ordered Y2Te0.75Se0.25 (Amm2) by HSE06 → DOS within ~0.4 eV of EF 0.608 states/eV per atom
ordered Cd0.25Zn0.75O (R-3m), +2% equibiaxial strain in (0001) by PBEsol+U → strain energy 5.919 meV per atom, mean in-plane stress (negative in compression) 5.336 GPa